DFT results

formula; symmetry; experiment; functional; remark; enthalpy of formation [eV/atom]
cubic AlCu; #221; AlCu (C2/m): formation enthalpy = -9.8 kcal/mol (298 K); PBE; doubtful: it includes the strain energy of another functional's geometry; -0.13
cubic AgPtW6; #200; -; revPBE; doubtful: it includes the strain energy of another functional's geometry; 0.32
orthorhombic HfGeSi2O8; #71; -; LAK; -; -2.72
monoclinic GaSc5AlN7; #8; -; PBEsol; -; -1.66
InGaO2; P4mm; -; LDA; doubtful: it includes the strain energy of another functional's geometry; -1.27
monoclinic CuCo7Nb4; #10; -; RPBE; doubtful: it includes the strain energy of another functional's geometry; -0.09
orthorhombic ordered Pt2Ge0.5Si0.5; #31; -; AM05; doubtful: it includes the strain energy of another functional's geometry; -0.52
Hf3Ge3N8; R3; -; PBEsol; -; -0.77